[r²SCAN+rVV10] adsorption of C2H6 on Ta-terminated θ-TaN(0001) (bare), molecular adsorption, coverage 1.12 nm⁻² (remark: this method missed its lab check; the surface is metastable, as it has a lower form): adsorption energy (negative if bound) = -0.28 eV
[B3LYP-D4/C-PCM] the first intermediate in the aqueous cleavage of the Si-N bond of Si(OH)3-NH2 (a cluster model of silicon nitride) by HF2⁻, no further explicit waters, etchant at 1 mol/L, associative path; at this point: adduct: Si-N distance (bond to the leaving group) = 1.719 Å, Si-F distance (new bond) = 1.751 Å, angle between the new bond and the bond to the leaving group = 90 degrees